Computed values

strontium indium phosphide SrInP (Pnma, #62), (100) face, 7.4 Å thick film by DFT-LDA -> surface energy γ 0.9 J/m²
TaRuSi (P21/m), neutral Ta vacancy (next to 7 Ru and 5 Si), 36-atom cell by r2SCAN+D3(BJ) -> density of states within about 0.4 eV of the Fermi energy 0.594 states/eV per atom
ε-Au<sub>3</sub>In, (001) face, 10.3 Å thick film by HSE06 hybrid DFT (remark: doubtful) -> electron work function 4.9 eV
zinc telluride ZnTe, Cr replacing Zn (Cr<sub>Zn</sub>), site fraction 1/16 by PBEsol+DMFT -> maximum PM-phase persistent d-shell moment 4.294 μB, largest instantaneous d-shell moment m<sub>inst</sub> 4.377 μB
Se<sub>5</sub>Te<sub>3</sub>Ti<sub>2</sub>Zr<sub>2</sub> (P1, #1) by HSE12s -> density of states within about 0.4 eV of the Fermi energy 0.182 states/eV per atom
GeSe (R-3m, #166), nanosheet, 1 ML by r2SCAN+rVV10 -> ΔH<sub>f</sub> -0.1 eV per atom
NbW4Mo (P3m1), (11-20) surface, 4.5 Å film by GGA-PBEsol -> electron work function 4.6 eV
intermetallic Mn<sub>2</sub>CoNi (C2/m, #12) by BLYP -> calculated energy gap 0.0 eV